GGA-PBE gives Ti2CoNiGe2 (space group Pmn21) (-1.2% (001) biaxial strain) a longest Co bond length in the first coordination shell of 2.407 Å and an out-of-plane strain ε⊥ for the (001) orientation of 1.074 %.
GGA-PBEsol gives Fe3CoPd4Ni4 (space group Pmm2) (+0.8% biaxial strain in the (001) plane) a longest Co bond length in the first coordination shell of 2.586 Å and an out-of-plane strain ε⊥ for the (001) orientation of -0.862 %.
GGA-PBEsol predicts that Cu2CoSnS4 (space group Fmm2) (+2% uniaxial deformation along [001]) has a longest Co bond length in the first coordination shell of 2.216 Å and a mean ε_trans of -0.749 %.
GGA-PBEsol predicts that HfCoNi2Si4 (space group Pm) (-2% uniaxial deformation along [100]) has a longest Co bond length in the first coordination shell of 2.519 Å and a mean ε_trans of 0.849 %.